DFT results

Hf3NbC4 (R-3m, no. 166) was studied in r²SCAN, where its rigidity modulus equals 206 GPa and its modulus of elasticity equals 489 GPa.